Simulation summary

| Formula | System | Functional | Remark | Result |
|---|---|---|---|---|
| supported Fe_5 cluster on 1L HfS<sub>2</sub> (1T polytype) | lowest heaped or upright form | r²SCAN+rVV10 | - | closest Fe···Fe contact within the cluster 2.34 Å; distance to the nearest surface S atom 2.23 Å; Q<sub>Bader</sub> of the cluster 1.71 e; net spin magnetisation of the cluster by Hirshfeld partitioning 13.3 Bohr magnetons; binding energy of the cluster to the surface, relative to the free cluster in the same frozen geometry (positive if bound) 6.75 eV |
| a 5-atom Fe cluster on Ti(0001) | lowest flat-lying form | DFT (PBEsol) | includes a change of the slab's own moment; the program warned about an electronic state; the slab's magnetism may be an artefact; its magnetic state differs between methods | closest Fe···Fe contact within the cluster 2.35 Å; distance to the nearest surface Ti atom 2.24 Å; net spin magnetisation of the cluster by Hirshfeld partitioning 8.5 Bohr magnetons; binding energy of the cluster to the surface, relative to the free cluster in the same frozen geometry (positive if bound) 16.15 eV |
| iron cluster (n = 3) on a bare TiC(100) substrate | lowest flat-lying form | r²SCAN+rVV10 | - | closest Fe···Fe contact within the cluster 2.25 Å; distance to the nearest surface C atom 1.86 Å; Q<sub>Bader</sub> of the cluster 0.72 e; net spin magnetisation of the cluster by Hirshfeld partitioning 9.2 Bohr magnetons; binding energy of the cluster to the surface, relative to the free cluster in the same frozen geometry (positive if bound) 6.71 eV |
| iron cluster (n = 2) on a bare RuO<sub>2</sub>(110) substrate | lowest flat-lying form | DFT (PBEsol) | the slab's magnetism may be an artefact | closest Fe···Fe contact within the cluster 2.85 Å; distance to the nearest surface O atom 1.92 Å; Q<sub>Bader</sub> of the cluster 1.81 e; net spin magnetisation of the cluster by Hirshfeld partitioning 7.0 Bohr magnetons; binding energy of the cluster to the surface, relative to the free cluster in the same frozen geometry (positive if bound) 7.53 eV |